Computed values

1. Mg3Zr2TiPd6 (Immm): r2SCAN+SOC average DOS within approximately ±0.4 eV of the Fermi level 0.667 states/eV per atom
2. Co2RhNi3Zn6 (Immm): LDA average DOS within approximately ±0.4 eV of the Fermi level 0.742 states/eV per atom